| Compound | Symmetry | Method | Remark | Result |
|---|---|---|---|---|
| TaSi2N4 | P-6m2 | r²SCAN+rVV10 | the magnetic order is undecided | magnetic moment per atom 0.12 μ_B/atom |
| (001) intermetallic V2RuAu surface | P4/nmm | r2SCAN meta-GGA | - | specific surface energy 0.90 J m-2 |
| Mg7Ge9O24 | R3 | r2SCAN meta-GGA | - | cell volume per atom 9.9 A^3/atom |
| (110) ZrY2Ba2Li3KO9 surface | C222_1 | r2SCAN meta-GGA | about 0.9 eV more on a face of like energy | ionisation energy I at the semilocal level 4.40 eV; electron affinity (semilocal DFT) 0.20 eV |
| strontium iron titanium oxide (Sr2FeTiO6) | P4/mmm | r²SCAN+U | the crystal is unstable | decomposition energy per O2 released 0.82 eV per molecule |
| calcium lead zirconium oxide (Ca2PbZrO6) | P2_1/c | HSE06 hybrid DFT | - | theoretical band gap 2.63 eV |
| thallium scandium nitride (Tl2Sc5N4) | P-3m1 | r2SCAN meta-GGA | - | crystal density 7.12 g cm⁻³; energy relative to the most stable decomposition products 60 meV per atom; cohesive energy Ec 5.55 eV/atom; electronic density of states at the Fermi level N(EF) 0.25 per eV per atom |
| SnSbTeSeI | P321 | r²SCAN+rVV10 | - | cell volume per atom 33.8 A^3/atom |
| Pt4Ga3Ge4 | R3m | r2SCAN meta-GGA | - | magnetic moment per atom 0.00 μ_B/atom |
| copper cadmium silicide (Cu3Cd2Si) | P4_132 | r2SCAN meta-GGA | - | crystal density 8.45 g cm⁻³; energy relative to the most stable decomposition products 39 meV per atom; cohesive energy Ec 3.09 eV/atom; electronic density of states at the Fermi level N(EF) 0.26 per eV per atom |
| zinc tin phosphide (ZnSnP2) | P-4m2 | r2SCAN meta-GGA | - | cell volume per atom 22.6 A^3/atom |
| intermetallic FePt4Ga3 | R3 | r2SCAN meta-GGA | - | maximum atomic magnetic moment μ_max 3.48 μB; spontaneous magnetization 0.00 T; Fermi-level spin polarization magnitude 0.00 %; energy gain of the FM state over the most stable alternative spin configuration -67 meV per magnetic atom |